DFT results

[PBE] Sn4S3Se (No. 166), at p = 1.5 GPa: volume = 25.0 Å³ per atom